Calculated properties

Calculations on amorphous La40Si36Al24 oxide with r2SCAN (remark: a learned potential made the glass) yield a formation energy of -3.323 eV/atom. With r²SCAN+D3, we obtain for amorphous Te68Sb24Ga8 (remark: a learned potential made the glass) a formation energy of -0.051 eV/atom.